Simulation summary

1. Al6InScN8 (P3m1, trigonal), neutral scandium-on-indium antisite defect, 64-atom cell: r2SCAN0 computed largest energy gap near the Fermi level 4.283 eV, computed energy separation between the highest filled and lowest empty states 4.283 eV
2. Al2Mg2Se3Te2 (P-3m1, trigonal): rVV10 (remark: doubtful: two programs disagree under rVV10) direction-averaged hole mass m_h (harmonic mean) 1.448 m_e
3. Nb2Ba3S7 (I4/mmm, tetragonal), tantalum substitutional on niobium, 1 in 4: DFT-HSE06 N(E) within ~0.4 eV of E_F 0.215 states/eV per atom
4. Al3PAs2 (Imm2), (010) surface, 11.9 Å film: DFT-r2SCAN computed smallest direct gap 1.938 eV
5. Cd4SSe3 (Amm2, orthorhombic), neutral sulfur self-interstitial, 32-atom cell, from the pure elements: DFT-PBEsol formation energy 1.20 eV
6. ZnPdTi2 (F-43m, cubic), scandium substitutional on titanium (next to 4 Pd and 4 Ti), 1 in 16: DFT-HSE06 substitution energy -0.17 eV
7. (100)-oriented ZnPtRhTi surface (I-4m2, tetragonal), 8.0 Å film: r2SCAN+SOC surface energy σ 2.33 J m-2
8. Ta4BaO6 (P4/mmm, tetragonal), potassium substitutional on barium, 1 in 4: r2SCAN+rVV10+SOC N(E) within ~0.4 eV of E_F 0.181 states/eV per atom